Formula  Symmetry  System  measured  Method  Result
(11-20)-oriented Ti2VMoC4 surface  R3m  6.0 Å thick film  -  HSE12s  DOS near E_F (about ±0.2 eV) 0.311 states/eV per atom
NbW2S3Te3  Cm  neutral V_S (site 2 of 3), 27 atoms/cell  -  r2SCAN+rVV10  mean outward displacement of first-shell atoms from the defect site -0.050 Å; maximum displacement of a host atom from its unrelaxed position 0.162 Å
(11-20)-oriented ordered PbS0.5Te0.5 surface  R3m  10.6 Å thick film  -  DFT (PBEsol)  valence band maximum below the vacuum level 4.63 eV
Rb2MgHF3  -  (100) film, about 10 Å thick ({100} on the underlying tetragonal axes), with Cs for the outermost Rb  -  HSEsol  calculated band gap E_g 4.22 eV
(11-20)-oriented Nb4W2Mo3 surface  P-3m1  9.0 Å thick film  -  DFT (PBEsol)  surface energy 2.94 J/m2
Pd5CuSn2  Pbam  -  -  HSE06 hybrid DFT  DOS near E_F (about ±0.4 eV) 0.306 states/eV per atom
Pd2In3  P-3m1  Ti_In (11-fold site), dopant: Ti, 5.56%  -  r2SCAN meta-GGA  unit-cell parameter a 4.553 Å; cell length c 5.528 Å; average distance from the dopant site to its 11 nearest neighbors 2.947 Å; relative change in mean atomic volume -0.608 %
Ba5Ca  Amm2  (010) surface, 8.5 Å film  -  r2SCAN meta-GGA  mean nearest-neighbour distance 4.295 Å; slab thickness between the outermost nuclei 7.283 Å; closest atom–atom distance 4.167 Å
rock-salt KBr  Fm-3m  (001) surface, 16.4 Å film  KBr (Fm-3m): ionisation energy = 8.37 eV (photoelectric threshold)  SCAN  valence band maximum below the vacuum level 6.25 eV
(0 0 1)-oriented Ca2RhF8 surface  C2/m  8.5 Å thick film  -  vdW-DF2  valence band maximum below the vacuum level 6.42 eV
La2IrGe  -  slab cut parallel to the (100) plane, thickness: approx. 11 Å, indexing: ordered cell  -  vdW-DF3-opt2  DOS near E_F (about ±0.2 eV) 0.825 states/eV per atom
Zr2Al3  Fdd2  Ti_Zr, substitution level 1/12  -  r2SCAN meta-GGA  substitutional energy 0.58 eV